DFT results

We ran B3LYP-D4/C-PCM on the second intermediate in the aqueous cleavage of the B-N bond of B(NH2)2-NHB(NH2)2 (a cluster model of boron nitride) by H3PO4 (3 further explicit waters, etchant at 1 mol/L, associative path; at this point: adduct) and found that its B-N distance (bond to the leaving group) is 1.580 Å, its B-O distance (new bond) is 1.416 Å and its angle between the new bond and the bond to the leaving group is 112 degrees. We ran ωB97X-D3(BJ) on the transition state of the gas-phase ligand exchange Sc(Me-amd)3 + BH3 → ScH(Me-amd)2 + BH2N(C(CH3)(NCH3))(CH3) (singlet path, step 1 of 2; Me-amd: N,N'-dimethylacetamidinate) and found that its B-N distance (bond that the reaction forms) is 3.12 Å and its B-N Mayer bond order (bond that the reaction forms) is 0.00.